| formula | symmetry | case | method | remark | result |
|---|---|---|---|---|---|
| fluorite-type nickel disilicide | - | under biaxial strain of +2% in the (111) plane | rSCAN | doubtful | elastic strain energy 9.605 meV/atom |
| zinc silicon nitride (ZnSiN2) | No. 156 | under biaxial strain of +0.75% in the (0001) plane | DFT-PBEsol | - | elastic strain energy 1.492 meV/atom; mean in-plane stress σ_∥ (positive = tensile) 2.916 GPa |